First-principles data

| Compound | Case | Method | Remark | Change in ionisation energy from the bare film (from the bulk band edge, mean of both faces) [eV] |
|---|---|---|---|---|
| a free-standing (010) film of 6 cation layers cut from polar orthorhombic (Pca21) ZrO2 | polar axis c, with 2 HF taken up on each face per 27 Å² cell | one-shot HSE06 on r2SCAN+rVV10 orbitals and geometries | not checked against measurements; the bare film is only metastable; sensitive to the arrangement of H | 0.26 |